DFT results

TmNi4Au (F-43m)
functional: r²SCAN
remark: 4f moments left out
log-log slope of magnetic moment versus volume: 2.48
bulk modulus (K): 166 GPa

CoMn<sub>2</sub>V<sub>3</sub>(PO<sub>4</sub>)<sub>6</sub> (P1, No. 1)
functional: r²SCAN+U
calculated electronic band gap: 0.6 eV

Y<sub>2</sub>RuAg (P4/mmm, No. 123)
functional: r²SCAN
imaginary part of the dielectric constant due to interband transitions at 0.5 eV: 15
imaginary part of the dielectric constant due to interband transitions at 0.75 eV: 21
imaginary part of the dielectric constant due to interband transitions at 1 eV: 37
imaginary part of the dielectric constant due to interband transitions at 1.25 eV: 33
imaginary part of the dielectric constant due to interband transitions at 1.5 eV: 19
imaginary part of the dielectric constant due to interband transitions at 2 eV: 14

TiNbInC (P-6m2, No. 187)
functional: r²SCAN
resistivity × MFP, worst axis: 36.7 ×10⁻¹⁶ Ω m²